Relaxed structures from a DFT study of these cases:
- a Si vacancy with added 2 H near the interface of Si3N4 on Si(001)
- a Si vacancy near the interface of Si3N4 on Si(001)

They can include metastable forms and reference structures, such as a clean host or a free molecule. Learned potentials proposed many of the starting structures, and made any amorphous part.

A periodic cell (H20N72Si162, charge +2), relaxed in HSE06:
254
Lattice="11.5491 0 0 0 11.5491 0 0.5542 0.4135 28.1478" pbc="T T T"
N 6.828 3.536 0.03
Si 6.548 8.948 0.031
N 11.378 5.039 0.111
N 6.524 10.634 0.118
H 0.024 6.022 0.257
N 4.012 3.998 0.438
N 4.127 0.237 0.548
Si 9.697 0.449 0.8
Si 9.739 8.466 0.912
Si 9.903 4.543 0.991
Si 2.464 3.499 1.134
Si 5.605 3.813 1.208
Si 2.522 11.539 1.22
Si 2.814 7.713 1.368
Si 5.608 11.412 1.401
Si 5.213 7.823 1.565
Si 9.952 2.348 2.233
Si 2.114 5.654 2.381
Si 9.767 6.375 2.386
Si 5.877 5.793 2.535
Si 9.645 10.171 2.474
Si 5.962 1.912 2.572
Si 2.162 9.641 2.584
Si 2.257 1.819 2.693
Si 5.706 9.673 2.934
Si 8.014 2.123 3.736
Si 0.168 6.01 3.74
Si 0.191 2.112 3.806
Si 7.874 6.011 3.8
Si 0.098 9.838 3.791
Si 3.962 5.734 3.919
Si 7.829 9.801 3.953
Si 4.129 1.898 4.066
Si 3.836 9.699 4.239
Si 0.162 0.178 5.218
Si 7.893 0.219 5.239
Si 7.927 4.026 5.153
Si 0.171 4.052 5.159
Si 0.159 7.876 5.184
Si 4.044 3.882 5.334
Si 3.945 7.658 5.348
Si 7.845 7.842 5.272
Si 4 0.084 5.51
Si 9.806 0.113 6.632
Si 2.065 3.96 6.607
Si 6.017 3.962 6.605
Si 9.817 3.97 6.579
Si 5.926 7.771 6.646
Si 9.797 7.787 6.603
Si 2.013 0.139 6.718
Si 6.01 0.123 6.704
Si 2.02 7.777 6.655
Si 2.053 2.075 8.037
Si 5.978 2.069 8.026
Si 9.807 2.05 7.997
Si 2.059 5.855 8.01
Si 5.969 5.855 8.02
Si 9.802 5.861 7.997
Si 2.071 9.7 8.01
Si 5.963 9.696 8.01
Si 9.798 9.699 7.996
Si 7.887 2.031 9.398
Si 11.71 2.047 9.413
Si 4.02 2.051 9.364
Si 7.886 5.823 9.399
Si 11.715 5.822 9.392
Si 4.007 5.85 9.356
Si 4.016 9.693 9.356
Si 7.87 9.662 9.387
Si 11.722 9.659 9.388
Si 4.033 7.76 10.749
Si 4.026 11.627 10.683
Si 7.837 11.614 10.716
Si 11.75 11.611 10.696
Si 7.887 3.922 10.824
Si 11.739 3.949 10.818
Si 4.012 3.956 10.764
Si 7.845 7.736 10.777
Si 11.741 7.725 10.78
Si 9.809 11.626 11.991
Si 9.797 7.69 12.11
Si 2.129 11.618 12.067
Si 5.9 11.568 12.1
Si 2.13 3.93 12.194
Si 5.912 3.901 12.16
Si 9.836 3.937 12.188
Si 2.127 7.675 12.167
Si 5.92 7.684 12.176
Si 9.757 9.721 13.338
Si 9.835 1.925 13.418
Si 2.191 9.697 13.448
Si 2.14 1.948 13.489
Si 5.818 1.93 13.466
Si 5.915 9.63 13.494
Si 5.909 5.767 13.624
Si 9.813 5.857 13.603
Si 2.204 5.805 13.67
Si 11.712 9.382 14.507
Si 7.84 1.921 14.607
Si 11.759 1.934 14.797
Si 7.91 9.645 14.761
Si 3.951 1.874 14.993
Si 7.857 5.766 14.969
Si 11.775 5.941 14.951
Si 4.029 9.544 14.95
Si 4.094 5.673 15.207
Si 7.843 11.629 16.002
Si 7.81 3.672 16.116
Si 11.628 3.872 16.057
Si 7.982 7.788 16.201
Si 3.94 11.436 16.331
Si 0.359 7.941 16.361
Si 4.328 7.715 16.476
Si 3.943 3.605 16.645
Si 11.855 0.793 16.9
Si 9.74 3.211 17.333
N 1.474 8.925 17.294
H 9.872 9.776 17.311
Si 1.829 10.652 17.302
Si 9.585 0.724 17.435
Si 9.884 8.262 17.401
Si 6.031 11.569 17.5
Si 6.259 8.388 17.608
Si 6.13 3.127 17.689
Si 1.656 3.389 17.69
H 1.098 6.75 17.684
N 3.644 7.525 18.092
N 0.983 1.807 18.259
N 6.205 10.02 18.296
N 6.271 1.468 18.504
Si 2.004 7.745 18.512
N 9.764 4.098 18.876
N 6.625 4.269 18.949
N 1.288 4.597 18.906
N 6.154 7.305 18.962
H 6.874 10.046 19.07
N 4.065 5.156 19.363
Si 4.579 6.813 19.368
H 6.977 6.962 19.43
H 3.437 9.502 19.526
Si 9.841 11.214 19.507
Si 1.43 10.499 19.571
Si 8.195 4.084 19.686
Si 11.302 4.36 19.741
Si 9.809 8.661 19.701
N 11.265 9.889 19.849
N 2.527 9.204 19.869
Si 0.593 1.492 19.986
Si 2.432 5.241 20.047
N 1.805 6.881 20.081
Si 6.411 1.718 20.244
Si 5.336 4.306 20.176
N 8.789 10.042 20.174
N 10.574 0.854 20.425
N 7.824 2.639 20.635
N 11.947 3.015 20.623
H 9.952 1.602 20.734
N 5.083 2.729 20.695
N 1.629 11.778 20.702
H 11.211 10.098 20.854
H 4.112 10.722 20.855
N 9.175 7.75 21.011
N 8.358 5.072 21.107
N 4.216 7.267 21.077
Si 2.669 7.97 21.13
H 6.04 8.71 21.117
N 10.969 5.195 21.257
N 6.017 0.641 21.55
N 2.875 4.716 21.688
N 5.682 5.135 21.652
H 6.515 5.704 21.693
Si 9.561 6.174 21.715
Si 8.284 9.22 21.657
N 6.57 9.312 21.741
N 3.977 10.631 21.86
Si 8.276 3.614 22.014
Si 11.216 3.592 22.03
Si 4.885 1.873 22.18
Si 4.215 5.848 22.156
Si 2.632 11.707 22.189
N 3.154 1.787 22.312
Si 5.687 10.676 22.337
N 9.774 2.843 22.384
H 11.443 8.934 22.569
Si 2.462 3.33 22.721
N 2.251 8.312 22.714
H 10.929 11.775 22.803
N 11.201 8.015 22.918
N 0.807 3.169 23.175
N 8.929 9.567 23.243
N 9.274 6.429 23.441
N 7.969 3.834 23.716
Si 1.089 7.536 23.691
N 2.053 11.007 23.692
N 5.421 2.085 23.827
Si 9.776 8.097 23.834
N 10.849 11.584 23.799
N 8.214 1.001 23.878
Si 9.106 2.465 23.919
N 4.177 6.106 23.869
N 1.362 5.922 24.01
N 6.056 10.89 24.023
Si 2.616 9.386 24.057
H 4.343 7.982 24.169
Si 9.198 11.126 24.198
N 3.094 3.676 24.26
Si 6.578 0.946 24.473
Si 8.36 5.343 24.504
H 0.585 5.461 24.481
N 4.237 8.949 24.477
Si 2.803 5.327 24.715
Si 0.775 11.646 24.735
Si 12.001 2.858 24.804
N 7.02 6.335 24.878
N 10.301 2.594 25.05
Si 4.418 2.878 25.033
Si 5.445 5.737 24.982
N 1.382 8.566 25.06
Si 5.49 9.811 25.247
N 1.287 1.581 25.497
N 10.101 8.449 25.516
N 5.178 4.232 25.743
N 11.945 4.203 25.855
N 8.79 10.867 25.861
N 9.087 4.909 26.027
Si 11.688 9.094 26.147
N 11.918 10.772 26.091
N 6.556 1.046 26.207
Si 10.321 3.789 26.246
N 3.901 1.798 26.282
N 6.96 8.866 26.267
Si 8.81 9.251 26.343
Si 6.747 7.109 26.439
N 2.78 5.419 26.458
N 5.149 6.603 26.53
N 4.69 10.616 26.481
Si 2.287 1.774 26.927
H 3.95 10.101 26.936
Si 4.999 0.673 26.976
Si 4.408 5.136 27.047
Si 7.974 0.405 27.052
Si 1.4 4.638 27.146
H 10.315 3.268 27.617
Si 8.547 5.092 27.695
N 7.748 6.593 27.691
Si 11.988 11.097 27.783
N 9.015 1.335 27.918
N 2.045 3.24 27.912
N 11.607 9.264 27.929
N 8.836 9.001 28.041
N 2.014 11.931 27.971
H 7.731 2.986 28.134
H 8.345 7.318 28.076
H 2.981 8.285 28.085

A periodic cell (H20N72Si162, charge +1, net moment 1 μB), relaxed in HSE06:
254
Lattice="11.5491 0 0 0 11.5491 0 0.5542 0.4135 28.1478" pbc="T T T"
N 6.87 3.533 0.038
Si 6.556 8.946 0.035
N 11.413 5.011 0.119
N 6.546 10.633 0.122
H 0.09 5.986 0.262
N 4.046 3.941 0.473
N 4.155 0.224 0.578
Si 9.709 0.455 0.799
Si 9.924 4.554 0.987
Si 9.717 8.476 0.962
Si 2.492 3.46 1.149
Si 5.647 3.8 1.216
Si 2.548 11.518 1.238
Si 2.824 7.719 1.346
Si 5.641 11.409 1.413
Si 5.216 7.83 1.556
Si 9.966 2.365 2.217
Si 2.133 5.655 2.348
Si 9.777 6.393 2.374
Si 5.892 5.805 2.513
Si 9.637 10.205 2.484
Si 5.994 1.913 2.575
Si 2.173 9.636 2.582
Si 2.273 1.802 2.707
Si 5.72 9.675 2.933
Si 8.039 2.155 3.722
Si 0.191 6.051 3.699
Si 0.204 2.143 3.784
Si 7.882 6.048 3.772
Si 0.106 9.878 3.765
Si 3.973 5.767 3.888
Si 7.831 9.844 3.952
Si 4.152 1.925 4.056
Si 3.846 9.732 4.225
Si 0.189 4.103 5.104
Si 7.936 4.074 5.112
Si 0.176 7.921 5.138
Si 0.171 0.219 5.188
Si 7.9 0.266 5.222
Si 7.86 7.882 5.24
Si 4.054 3.922 5.301
Si 3.957 7.694 5.317
Si 4.011 0.119 5.495
Si 9.837 4.048 6.508
Si 9.818 7.853 6.548
Si 9.817 0.172 6.593
Si 2.069 4.024 6.558
Si 6.029 4.026 6.558
Si 2.028 7.841 6.61
Si 5.938 7.833 6.598
Si 2.017 0.198 6.684
Si 6.02 0.18 6.68
Si 9.821 2.141 7.907
Si 9.828 5.937 7.923
Si 9.814 9.762 7.944
Si 2.045 2.147 7.981
Si 5.985 2.14 7.975
Si 2.063 5.924 7.952
Si 5.977 5.925 7.957
Si 2.074 9.763 7.969
Si 5.979 9.752 7.969
Si 4.015 2.146 9.288
Si 7.92 2.139 9.306
Si 11.692 2.143 9.341
Si 4.015 5.948 9.28
Si 7.908 5.934 9.296
Si 11.721 5.921 9.329
Si 7.893 9.735 9.331
Si 11.723 9.737 9.344
Si 4.026 9.766 9.298
Si 4.028 0.176 10.587
Si 7.899 0.178 10.599
Si 11.722 0.168 10.617
Si 7.892 4.05 10.701
Si 11.726 4.049 10.735
Si 4.007 4.059 10.674
Si 4.025 7.839 10.69
Si 7.892 7.809 10.714
Si 11.74 7.808 10.733
Si 2.11 0.194 11.943
Si 5.956 0.21 11.921
Si 5.929 4.071 12.026
Si 9.81 11.669 11.965
Si 2.119 4.069 12.091
Si 9.806 4.071 12.079
Si 2.126 7.817 12.113
Si 5.945 7.79 12.066
Si 9.81 7.778 12.09
Si 6.03 9.826 13.23
Si 2.164 2.084 13.341
Si 5.883 2.116 13.306
Si 9.797 2.056 13.264
Si 9.808 9.758 13.349
Si 2.098 9.85 13.314
Si 5.892 5.891 13.541
Si 2.147 5.919 13.592
Si 9.789 5.919 13.57
Si 7.852 2.026 14.536
Si 4.101 9.934 14.514
Si 11.752 2.071 14.597
Si 7.881 9.709 14.679
Si 11.747 9.734 14.723
Si 4.022 2.199 14.803
Si 7.81 5.837 14.913
Si 11.742 5.931 14.941
Si 4.042 5.887 15.091
Si 11.318 11.729 15.849
Si 7.886 11.706 15.897
Si 4.132 8.161 15.953
Si 4.243 11.758 15.957
Si 7.844 3.741 16.088
Si 11.689 3.843 16.094
Si 7.776 7.848 16.156
Si 11.813 7.937 16.249
Si 3.98 3.816 16.588
H 9.624 9.807 17.104
Si 9.78 3.2 17.297
Si 9.735 8.32 17.318
Si 2.341 8.557 17.346
Si 9.659 0.744 17.364
Si 6.086 11.678 17.421
Si 5.901 8.498 17.461
Si 6.154 3.208 17.66
Si 1.769 3.448 17.736
H 1.929 1.095 17.985
H 2.944 10.697 18.077
N 2.11 10.121 18.158
N 6.087 10.105 18.178
N 6.288 1.535 18.465
N 1.523 1.862 18.509
N 2.743 7.349 18.53
N 5.625 7.347 18.723
H 6.37 6.667 18.839
N 9.786 4.024 18.881
H 11.565 7.222 18.928
H 6.768 10.048 18.942
N 6.628 4.323 18.953
N 1.285 4.623 18.958
N 3.989 5.069 19.445
Si 4.156 6.798 19.406
N 11.165 9.895 19.398
Si 9.971 11.154 19.448
Si 1.351 7.325 19.557
Si 9.849 8.721 19.624
Si 8.207 4.077 19.686
Si 1.288 10.155 19.721
Si 11.306 4.283 19.782
Si 0.786 1.419 20.054
N 8.795 10.087 20.141
Si 6.419 1.691 20.237
Si 5.345 4.285 20.202
N 10.693 0.879 20.26
Si 2.44 4.909 20.295
H 10.064 1.622 20.549
N 1.661 8.75 20.527
N 7.82 2.633 20.625
N 5.096 2.688 20.703
N 0.498 2.97 20.676
N 1.659 11.562 20.709
N 1.732 6.353 20.858
H 4.023 10.234 20.883
N 9.303 7.772 20.986
N 8.379 5.063 21.094
H 6.124 8.627 21.103
N 4.154 7.164 21.174
N 10.931 5.089 21.291
N 6 0.567 21.518
Si 2.586 7.745 21.531
H 6.521 5.759 21.608
Si 8.366 9.223 21.611
N 5.766 5.091 21.667
Si 9.583 6.167 21.7
N 6.641 9.241 21.727
N 3.084 4.377 21.823
N 4.002 10.403 21.887
Si 8.301 3.602 22.006
Si 11.243 3.515 22.067
Si 4.883 1.791 22.17
Si 4.276 5.702 22.218
Si 2.659 11.479 22.204
Si 5.713 10.58 22.305
N 3.166 1.579 22.363
N 9.783 2.779 22.378
H 11.6 8.76 22.5
Si 2.502 3.11 22.847
H 11.011 11.592 22.811
N 11.309 7.961 23.05
N 2.415 8.09 23.116
N 0.82 3.055 23.227
N 8.98 9.55 23.232
N 9.273 6.436 23.424
N 8.003 3.817 23.712
N 5.438 2.03 23.822
Si 9.823 8.093 23.836
N 2.08 10.85 23.774
N 10.885 11.545 23.818
N 8.224 0.952 23.869
Si 9.11 2.419 23.91
N 4.217 5.949 23.92
Si 1.112 7.433 23.937
N 6.063 10.822 24.01
N 1.365 5.793 24.113
Si 9.229 11.089 24.19
H 4.418 7.932 24.261
Si 2.662 9.267 24.309
N 3.083 3.526 24.383
Si 6.59 0.882 24.454
Si 8.39 5.335 24.49
H 0.609 5.288 24.565
N 4.295 8.843 24.691
Si 2.832 5.2 24.759
Si 0.799 11.554 24.768
Si 11.991 2.753 24.852
N 7.038 6.297 24.898
Si 5.489 5.642 25.026
N 10.284 2.531 25.072
Si 4.466 2.792 25.078
N 1.403 8.453 25.317
Si 5.56 9.773 25.296
N 1.301 1.491 25.535
N 10.099 8.409 25.553
N 5.231 4.141 25.794
N 11.951 4.089 25.917
N 8.803 10.838 25.859
N 9.12 4.9 26.017
N 11.895 10.726 26.141
N 6.576 1.008 26.194
N 3.929 1.725 26.319
Si 10.308 3.735 26.258
N 6.982 8.838 26.287
Si 11.662 9.052 26.254
Si 8.818 9.228 26.358
N 2.816 5.335 26.498
Si 6.766 7.073 26.453
N 4.755 10.576 26.532
N 5.189 6.518 26.572
Si 2.312 1.715 26.946
Si 5.041 0.629 27.008
H 4.032 10.04 26.989
Si 7.998 11.936 27.039
Si 4.442 5.06 27.078
Si 1.424 4.569 27.175
H 10.241 3.249 27.637
Si 8.585 5.09 27.687
N 7.785 6.586 27.701
Si 11.996 11.082 27.821
N 9.029 1.322 27.91
N 2.071 3.178 27.947
N 11.597 9.262 28.018
N 2.034 11.885 28.001
H 7.765 2.981 28.129
H 8.381 7.318 28.075
H 2.996 8.315 28.065
N 8.839 9 28.064

A periodic cell (H20N72Si162), relaxed in HSE06:
254
Lattice="11.5491 0 0 0 11.5491 0 0.5542 0.4135 28.1478" pbc="T T T"
N 6.838 3.537 0.039
Si 6.556 8.947 0.02
N 11.387 5.035 0.117
N 6.538 10.632 0.125
H 0.03 6.018 0.257
N 4.017 3.988 0.449
N 4.136 0.234 0.558
Si 9.701 0.448 0.804
Si 9.74 8.467 0.916
Si 9.906 4.543 0.989
Si 2.466 3.494 1.138
Si 5.611 3.81 1.212
Si 2.529 11.535 1.224
Si 2.816 7.714 1.365
Si 5.617 11.407 1.404
Si 5.216 7.826 1.558
Si 9.95 2.347 2.235
Si 2.111 5.654 2.376
Si 9.765 6.375 2.385
Si 5.874 5.795 2.533
Si 9.64 10.172 2.478
Si 5.964 1.909 2.575
Si 2.159 9.64 2.584
Si 2.254 1.815 2.696
Si 5.705 9.67 2.936
Si 8.013 2.124 3.74
Si 0.163 6.012 3.738
Si 0.187 2.112 3.808
Si 7.87 6.013 3.798
Si 0.094 9.84 3.791
Si 3.954 5.739 3.913
Si 7.824 9.805 3.956
Si 4.125 1.898 4.065
Si 3.832 9.704 4.236
Si 0.154 0.179 5.221
Si 7.884 0.222 5.245
Si 7.917 4.029 5.152
Si 0.16 4.055 5.157
Si 0.15 7.879 5.182
Si 4.029 3.885 5.324
Si 3.934 7.663 5.341
Si 7.838 7.845 5.27
Si 3.99 0.086 5.512
Si 9.796 0.117 6.637
Si 2.051 3.966 6.604
Si 5.998 3.968 6.592
Si 9.806 3.977 6.579
Si 5.913 7.779 6.633
Si 9.788 7.793 6.602
Si 2.003 0.141 6.722
Si 5.998 0.127 6.71
Si 2.01 7.785 6.651
Si 2.033 2.081 8.035
Si 5.954 2.082 8.021
Si 9.791 2.057 7.998
Si 2.042 5.864 8.003
Si 5.943 5.86 7.996
Si 9.788 5.87 7.996
Si 2.056 9.702 8.015
Si 5.949 9.694 8.01
Si 9.786 9.703 8.001
Si 3.993 5.87 9.343
Si 7.862 2.044 9.39
Si 3.997 2.061 9.363
Si 11.693 2.054 9.418
Si 7.848 5.837 9.37
Si 11.703 5.843 9.39
Si 4.004 9.69 9.359
Si 7.854 9.658 9.388
Si 11.707 9.662 9.397
Si 3.99 3.979 10.749
Si 3.999 11.631 10.676
Si 7.802 11.623 10.697
Si 11.725 11.618 10.703
Si 7.858 3.951 10.799
Si 11.725 3.968 10.808
Si 7.83 7.72 10.771
Si 11.72 7.731 10.795
Si 3.997 7.758 10.758
Si 9.76 11.623 11.972
Si 5.887 3.911 12.14
Si 9.761 7.695 12.115
Si 2.114 11.607 12.072
Si 5.868 11.575 12.095
Si 2.116 3.972 12.19
Si 9.806 3.991 12.155
Si 2.108 7.724 12.193
Si 5.897 7.691 12.168
Si 9.801 1.973 13.33
Si 9.691 9.699 13.294
Si 2.141 1.974 13.438
Si 5.802 1.946 13.456
Si 5.867 9.635 13.495
Si 2.081 9.701 13.48
Si 5.913 5.769 13.608
Si 9.831 5.866 13.637
Si 2.174 5.837 13.692
Si 7.836 1.936 14.574
Si 11.565 9.774 14.629
Si 11.727 1.973 14.673
Si 7.861 9.664 14.742
Si 3.968 9.575 14.949
Si 3.934 1.887 14.982
Si 7.853 5.754 14.965
Si 11.785 5.937 15.065
Si 4.104 5.694 15.183
Si 11.529 11.647 16.045
Si 7.798 11.659 15.983
Si 7.87 3.658 16.117
Si 11.714 3.784 16.13
Si 7.938 7.784 16.17
Si 11.743 8.105 16.241
Si 3.877 11.464 16.355
Si 4.292 7.694 16.518
H 2.374 8.793 16.522
Si 4.006 3.648 16.609
N 1.559 8.97 17.125
Si 9.806 3.133 17.333
H 9.566 9.779 17.282
Si 9.633 0.645 17.35
Si 9.787 8.293 17.436
Si 1.708 10.82 17.383
Si 6.003 11.592 17.488
Si 6.229 8.404 17.603
Si 6.177 3.136 17.686
Si 1.823 3.422 17.753
N 3.518 7.449 18.088
H 0.706 7.098 18.164
N 6.25 10.042 18.252
H 2.482 1.291 18.495
N 6.276 1.48 18.508
N 1.68 1.894 18.628
Si 1.932 7.788 18.724
N 9.807 4.045 18.882
N 1.313 4.642 18.899
N 6.09 7.317 18.943
N 6.663 4.273 18.951
H 6.964 10.081 18.988
N 4.097 5.138 19.398
Si 4.517 6.828 19.382
H 6.906 7.015 19.452
Si 9.979 11.161 19.47
N 11.196 9.877 19.616
Si 8.236 4.078 19.68
Si 11.345 4.376 19.747
Si 9.857 8.735 19.719
Si 1.296 10.401 19.681
N 2.309 9.104 19.907
Si 0.775 1.507 20.092
Si 2.472 5.183 20.101
N 10.687 0.939 20.224
Si 5.383 4.317 20.192
N 1.884 6.769 20.231
N 8.79 10.111 20.178
Si 6.43 1.716 20.251
H 10.035 1.706 20.354
N 7.846 2.639 20.64
N 5.116 2.74 20.715
N 0.444 3.05 20.656
N 1.604 11.688 20.822
H 3.956 10.317 20.917
N 9.207 7.79 21.021
N 8.388 5.081 21.093
N 4.253 7.284 21.115
H 6.063 8.686 21.141
Si 2.671 7.979 21.163
N 10.979 5.21 21.262
N 6.019 0.634 21.556
Si 8.313 9.262 21.633
N 2.941 4.65 21.728
N 5.731 5.141 21.675
H 6.531 5.758 21.682
Si 9.578 6.204 21.703
N 6.595 9.303 21.75
N 3.985 10.548 21.911
Si 8.296 3.629 22.008
Si 11.229 3.611 22.04
Si 4.899 1.867 22.181
Si 4.246 5.845 22.16
Si 2.66 11.646 22.22
N 3.174 1.744 22.332
Si 5.694 10.657 22.315
N 9.79 2.861 22.396
H 11.449 8.848 22.415
Si 2.485 3.292 22.744
N 2.298 8.29 22.776
H 10.991 11.66 22.802
N 11.226 8.001 22.923
N 0.82 3.163 23.19
N 8.943 9.585 23.249
N 9.272 6.442 23.439
N 7.976 3.841 23.718
Si 1.106 7.535 23.708
N 5.434 2.083 23.837
Si 9.792 8.115 23.814
N 2.092 10.992 23.756
N 10.873 11.583 23.81
N 8.226 1.001 23.886
Si 9.115 2.469 23.913
N 4.194 6.08 23.884
N 1.373 5.914 24.025
N 6.055 10.884 24.019
Si 2.643 9.366 24.093
H 4.372 7.967 24.195
Si 9.218 11.127 24.193
N 3.095 3.649 24.295
Si 6.587 0.936 24.467
H 0.592 5.448 24.477
Si 8.372 5.351 24.494
N 4.252 8.914 24.552
Si 2.813 5.311 24.716
Si 12.004 2.845 24.81
Si 0.793 11.631 24.751
N 7.027 6.33 24.892
Si 4.432 2.866 25.044
Si 5.457 5.72 24.993
N 10.302 2.585 25.06
N 1.391 8.548 25.098
Si 5.506 9.81 25.251
N 1.286 1.573 25.518
N 10.111 8.446 25.515
N 5.195 4.216 25.763
N 11.949 4.191 25.867
N 8.803 10.868 25.865
N 9.096 4.913 26.028
N 11.916 10.766 26.111
N 6.566 1.039 26.21
Si 10.323 3.785 26.246
Si 11.693 9.086 26.155
N 3.91 1.788 26.297
N 6.974 8.863 26.276
Si 8.824 9.25 26.337
Si 6.756 7.104 26.445
N 2.79 5.407 26.467
N 5.163 6.587 26.55
N 4.718 10.609 26.5
Si 2.293 1.768 26.932
H 3.963 10.096 26.931
Si 7.985 0.402 27.048
Si 5.012 0.667 26.982
Si 1.407 4.631 27.149
Si 4.416 5.124 27.054
H 10.306 3.273 27.621
Si 8.555 5.092 27.692
N 7.756 6.592 27.703
Si 11.994 11.09 27.794
N 9.018 1.334 27.925
N 2.049 3.233 27.923
N 11.613 9.258 27.947
N 8.845 9 28.04
N 2.019 11.926 27.982
H 7.74 2.986 28.139
H 8.363 7.318 28.071
H 2.983 8.289 28.083
